Compound	Symmetry	Functional	Bulk modulus [GPa]
Ti₂As	I4/mmm	r2SCAN	144